Computed values

Formula, System, Functional, Remark, Impurity segregation energy at the most favourable site with respect to a substitutional lattice site in bulk CuAl2 (negative = exothermic) [eV]
Mn substituting for Al at the (211) twin boundary in θ-CuAl2, one solute atom per 0.74 nm², RPBE, not checked against measurements, -0.43